Calculated properties

crystal  symmetry  method  remark  net spin moment [Bohr magnetons per atom]
Y₃Au₇Sn₃  P6₃/m  r²SCAN  -  0.00
Ga₂Al₄O₉  C2/m  HSE  -  0.00
In₂SbP  I4̄2d  HSE06+D3  -  0.00
LaCdPSe  P3m1  r²SCAN+rVV10  -  0.00
HfW₆O₁₂  R3̄  r²SCAN  -  0.00
VSbO₅  P2₁/c  r²SCAN+rVV10  -  0.00
Cd2SiO4  R-3  r²SCAN+rVV10  -  0.00
Sc₂Cu₂Ag  I4/mmm  r²SCAN  -  0.00
Ag4V2O7  C2  r²SCAN  -  0.00
Ni2TiGe  Fm-3m  r²SCAN  -  0.00
Ta6SnC5  P63/mmc  r²SCAN  -  0.00
Cs₂CaZrTe₄  P2/m  r²SCAN  -  0.00
V₆Au₃C₄  P3̄1m  r²SCAN  -  0.00
TlNdS₂  R3̄m  r²SCAN+rVV10  4f moments left out  0.00
Sr₂RuTaO₆  P2₁/c  r²SCAN  -  0.10
KBiTe2  C2/c  r²SCAN  -  0.00
RaBi2O6  P-31m  HSE  -  0.00
CaGd2Al4SiO12  I41/acd  r²SCAN  the magnetic order is undecided  0.00
SmRh4B4  P42/nmc  r²SCAN  4f moments left out  0.00
RaPd₅  P6/mmm  r²SCAN  -  0.00
Pb₃₅Bi₂Ti₁₁O₇₂  Pm  r²SCAN+rVV10  -  0.00
La2Hf2O7  P21  r²SCAN  -  0.00
BaZr₂Si₂O  Pmmn  r²SCAN  -  0.00
Gd₁₃Sc₃O₂₄  R3̄  r²SCAN  the magnetic order is undecided  0.17
NaAgZnGeO₄  I4̄  r²SCAN  -  0.00
AgAl₂AsS₂  Cmc2₁  r²SCAN  -  0.00
CsSc5Al2Hf2N10  P-3m1  r²SCAN+rVV10  -  0.00
InSb₃O₆(PO₄)₂  R3̄m  rev-vdW-DF2  -  0.00
MgB₁₆N₁₆  P2/m  r²SCAN  -  0.00
Cu₂CdSnSe₃S  Cm  r²SCAN+rVV10  -  0.00
Ag8Mn7PoF48  P1  r²SCAN  the magnetic order is undecided  0.20
CoMnO₂  I4̄2d  r²SCAN+U  -  0.50